Simulation summary

Task: estimate the DFT (r2SCAN) result for an H atom (of a hydroxyl; nearest O at 0.984 and 1.81 Å; its O has Ga at 1.85 Å (which has 4 O), Zn at 2.04 Å (3 O)) at interstitial H (charge -1; as a hydroxyl; nearest metals Ga at 2.3 Å, Zn at 2.6 Å, Ga at 2.7 Å, Ga at 3.0 Å and In at 3.6 Å) in reduced-density amorphous InGaZnO4 (ρ = 5.24 g cm⁻³) (remark: such values missed their lab check, which had only other elements; a learned potential made the glass; metals trap two of the electrons, and in HSE06 such forms are almost never as stable as charge +1).
Answer: quadrupole coupling C_Q of ²H 0.234 MHz and field-gradient asymmetry η 0.12